DFT results

Crystal, Case, Theory, Remark, Result
ZnSe (F-43m) with Ga on 6.25% of the Zn sites (1.4×10²¹ cm⁻³), "periodic array of neutral dopants, at the undoped r2SCAN lattice, no spin-orbit coupling", LAK on r2SCAN geometries, not checked against measurements; its carriers are neither clearly free nor bound, calculated mean energy of the majority-spin Ga s level in the gap (above the valence band edge) 2.27 eV; calculated bottom of the majority-spin Ga s level in the gap (above the valence band edge) 1.97 eV; calculated top of the majority-spin Ga s level in the gap (above the valence band edge) 2.34 eV; filling of the majority-spin Ga s level in the gap 98 %; share on Ga of the majority-spin Ga s level in the gap 36 %
reaction ZrCpCl* → ZrCl* + (Cp)* on Al-terminated D023-ZrAl3(110), -, harmonic transition-state theory on optB88-vdW//rev-vdW-DF2, the same calculation in rev-vdW-DF2 missed its lab check on barriers; a much lower path may exist; DFT didn't follow the whole path, "log10 of the forward rate constant in s⁻¹ (200 °C) -3.8; log10 of the forward rate constant in s⁻¹ (300 °C) -0.8; log10 of the forward rate constant in s⁻¹ (400 °C) 1.4; log10 of the backward rate constant in s⁻¹ (300 °C, per site at unit coverages) 7.6"
amorphous In-Ga-Zn oxide (In:Ga:Zn = 5:1:6), "Zn atom (neighbours O at 1.97, 2.01 and 2.01 Å; H at 1.66 Å; nearest metal Zn at 2.85 Å; 1.66 Å from the defect) at an O vacancy holding two H (charge 0; as two H on metals; the missing O was bonded to 4 Zn; nearest metals Zn at 1.9 Å, Zn at 1.9 Å, Zn at 1.9 Å, Zn at 2.2 Å and Ga at 3.5 Å)", HSE06 ΔSCF on r2SCAN geometries, not checked against measurements; a learned potential made the glass, core-level Zn 2p binding-energy shift (relative to its element's mean in the defect-free film) 0.39 eV
H3PO4-aided aqueous reaction of water with the SiCN model cluster Si(OH)3-N(CH3)SiH3 that breaks the Si–N bond, "3 further explicit waters, etchant at 1 mol/L, associative path", ωB97M-V/SMD//B3LYP-D4, this method missed its lab check; another of the molecules may react from a side branch more easily; ωB97M-V's Si-N barriers are far below those from measured etch rates, gas-phase electronic part of the Gibbs energy barrier at 25 °C -82.3 kJ/mol; continuum solvation part of the Gibbs energy barrier at 25 °C 37.6 kJ/mol; zero-point part of the Gibbs energy barrier at 25 °C 16.4 kJ/mol; thermal enthalpy part of the Gibbs energy barrier at 25 °C -3.4 kJ/mol; entropic (-TΔS) part of the Gibbs energy barrier at 25 °C 63.3 kJ/mol